r2SCAN meta-GGA gives Cr$_6$Ni$_{16}$Si$_7$ (space group Fm$\bar{3}$m) a shear modulus μ of 100 GPa, a modulus of elasticity of 255 GPa, a transverse contraction ratio of 0.27, a density of 7.16 g cm⁻³, a hydrostatic bulk modulus of 187 GPa and an elastic anisotropy (universal index) of 0.01.
r2SCAN meta-GGA predicts that SrLaGe$_4$ (space group I$\bar{4}$m2) has a L* value of 75, a colour parameter a* of 2, a b* (CIELAB color) of 3 and a C*$_{ab}$ of 3.
r2SCAN meta-GGA predicts that Ba$_2$ZnTeS$_5$ (space group Cmc2$_1$) has an E$_g$ (r2SCAN, no SOC) of 0.81 eV.
r²SCAN+rVV10 gives La6AsS5 (space group C2/m) a visible light transmission (VLT) through a 10 nm film of 80 %, a hyperbolic spectral bandwidth Δ(ħω) of 0.00 eV and an average imaginary part of the interband relative permittivity (800–2500 nm) of 2.3.
r²SCAN+U gives Ba2CoRhO6 (space group I4/mmm) a second-order elastic constant C$_{11}$ of 238 GPa, a second-order elastic constant C$_{12}$ of 59.0 GPa, a second-order elastic constant C$_{13}$ of 116 GPa, a second-order elastic constant C$_{33}$ of 303 GPa, a second-order elastic constant C$_{44}$ of 96.1 GPa and a second-order elastic constant C$_{66}$ of 54.7 GPa.
r²SCAN+rVV10 gives CuBrCl3 (space group P-1) a V/N of 24.3 Å^3/atom.
r2SCAN meta-GGA predicts that Ba$_3$CaCu (space group Pm$\bar{3}$m) has a V/N of 52.0 Å^3/atom.
r2SCAN meta-GGA predicts that La$_2$Rh$_4$Sn$_3$Bi (space group P$\bar{4}$m2) has a Sn 5s PDOS per atom integrated over occupied states of 1.3, an occupied Sn 5s band center relative to the Fermi level of -7.93 eV, a Sn 5p PDOS per atom integrated over occupied states of 2.6, an occupied Sn 5p band center relative to the Fermi level of -3.07 eV, a Bi 6s PDOS per atom integrated over occupied states of 1.6 and an occupied Bi 6s band center relative to the Fermi level of -11.69 eV.